Compound; Case; Method; Remark; Shift of the vacuum level from the unmodified surface, relative to the potential deep in the slab [eV]
originally unterminated anatase TiO2(001) in which 5.5 oxygen atoms per nm² have each been exchanged for 2 bromine; 1.28 nm² surface cell; RPBE//r²SCAN+rVV10; "a rebuilt layer, which a real surface needn't reach; the starting surface has a lower form"; 1.53
HF-exposed hydroxylated m-ZrO2(001) (starting surface 7.5 bridging OH/nm², HF uptake 1.9 per nm²); 1.07 nm² surface cell; rev-vdW-DF2//r²SCAN+rVV10; -; -0.12
4H-SiC(0001), with one H on each top Si atom, after replacing 6.1 H per nm² by Br; 0.98 nm² cell; HSE06//r²SCAN+rVV10; "on the hexagonally stacked one of this polytype's two terraces; r2SCAN+rVV10 missed its lab check on level shifts"; 0.53
hexagonal La2O3(0001) + 1.7 HCl/nm² (adsorbed on the bare surface); 1.20 nm² surface cell; RPBE//r²SCAN+rVV10; -; 0.41
S/Si(100), coverage 13.5 S nm⁻², adsorbed on the clean p(2×2) buckled-dimer reconstruction; 1.18 nm² surface cell; r²SCAN+rVV10; "a rebuilt layer, which a real surface needn't reach; this method missed its lab check on level shifts"; 0.28